First-principles data

* IGZO (P2/m, #10), Cr_{Ga} defect, Ga and Zn ordered in rows, charge 0, spin 3/2, about Cs symmetry, nucleus: O with 1 Cr at 1.90 Å, 2 Zn at 1.98 Å and 1 Ga at 2.14 Å, 1.9 Å from the atom with the most spin: HSE06 isotropic ¹⁷O hyperfine coupling a 2.85 MHz, axial ¹⁷O hyperfine coupling b (A∥ = a + 2b) 3.01 MHz, quadrupole coupling eQVzz/h of ¹⁷O -2.41 MHz, field-gradient asymmetry η 0.77, net spin on the atom (in its Voronoi cell) 0.025 electrons, net s spin on the atom (in its PAW sphere) -0.001 electrons
* α-quartz SiO2 (P3221), Cr on Si's site, charge -2, spin 2, about C2 symmetry, nucleus: O with 1 Si at 1.55 Å and 1 Cr at 1.97 Å, 1.97 Å from the atom with the most spin, mean of 2 alike: PBEsol on HSE06 geometries isotropic ¹⁷O hyperfine coupling a -0.67 MHz, axial ¹⁷O hyperfine coupling b (A∥ = a + 2b) -0.97 MHz, quadrupole coupling eQVzz/h of ¹⁷O -2.31 MHz, net spin on the atom (in its Voronoi cell) 0.076 electrons
* baddeleyite-type hafnium oxide, N_{i} defect, charge 0, spin 1/2, about C1 symmetry, nucleus: O with 3 Hf at 2.04 to 2.16 Å, 2.5 Å from the atom with the most spin: PBEsol on HSE06 geometries isotropic ¹⁷O hyperfine coupling a -11.7 MHz, axial ¹⁷O hyperfine coupling b (A∥ = a + 2b) -10.8 MHz, quadrupole coupling eQVzz/h of ¹⁷O 0.55 MHz, net spin on the atom (in its Voronoi cell) 0.066 electrons
* zinc oxide, Al_{Zn}–Vac_{Zn} complex, charge 0, spin 1/2, about C1 symmetry, nucleus: O with 4 Zn at 1.96 to 1.99 Å, 3.0 Å from the atom with the most spin: PBEsol on HSE06 geometries isotropic ¹⁷O hyperfine coupling a -1.47 MHz, axial ¹⁷O hyperfine coupling b (A∥ = a + 2b) -7.04 MHz, quadrupole coupling eQVzz/h of ¹⁷O -0.52 MHz, net spin on the atom (in its Voronoi cell) 0.042 electrons
* sapphire (alumina), C_{O}–N_{O} complex, charge +2, spin 1/2, about C1 symmetry, nucleus: O with 1 C at 1.49 Å and 3 Al at 1.87 to 2.09 Å, 1.49 Å from the atom with the most spin: r2SCAN on HSE06 geometries (remark: in a test radical the isotropic part was over 25% off the all-electron value) isotropic ¹⁷O hyperfine coupling a -13.9 MHz, axial ¹⁷O hyperfine coupling b (A∥ = a + 2b) -9.67 MHz